DFT results

At the HSE06+D3 level, rhombohedral B4C shows an average volume per atom of 7.2 Å^3/atom.